RuNiCu3 (space group I4mm) | MACE-MPA-0 (machine-learned potential) | volume 12.2 Å³/atom
TaWTe4 (space group Cm), atomically thin sheet, 1-layer | PBE+D3(BJ) | mean distance to the nearest neighbour 2.741 Å | height between the outermost atoms 3.848 Å | lattice constant a 3.548 Å | lattice constant b 6.153 Å
ordered CdS0.5Se0.5 (space group R3m), (11-20) facet, film 4.3 angstroms in thickness | LDA | electron affinity 4.25 eV
Mg2SiGeN4 (space group Pc) | SevenNet-l3i5+D3(BJ) (machine-learned potential) | bulk modulus 165 GPa
Cd3Zn2S3Se2 (space group R3m), (11-20) facet, film 6.1 angstroms in thickness | PBEsol | ionization energy 5.80 eV
ThCo2Si2 (space group I4/mmm), (1 0 0) facet, film 6.0 angstroms in thickness | PBEsol | density of states within about 0.2 eV of the Fermi level 0.864 states/eV per atom | largest spin moment on one atom 0.000 μB
kagome iron monogermanide | PBE | lattice constant a 4.969 Å | lattice constant c 4.058 Å; vs measured: a = 4.997 Å (hexagonal)
brookite TiO2 (space group Pbca), (010) surface, 13.9 Å film | SevenNet-0 (machine-learned potential) | surface energy 0.76 J/m2; vs measured: TiO2 (brookite, Pbca): mean surface energy 1 J/m² (calorimetry)
β-gallium sesquioxide, (1 0 0) facet, film 6.0 angstroms in thickness | PBE | ionization energy 7.05 eV
BAlN2 (space group Pmn21), (100) surface, 7.1 Å film | PBE | electron affinity 2.36 eV
ordered Na0.25Li0.75F (space group Pm-3m) | PBEsol (remark: doubtful) | static permittivity 25.6
4H-carborundum, at a (0001) biaxial strain of -1% | PBE0 | computed widest gap near the Fermi level 3.812 eV | computed gap between filled and empty levels 3.812 eV; vs measured: unstrained SiC (4H, P63mc): band gap 3.2 eV (298 K)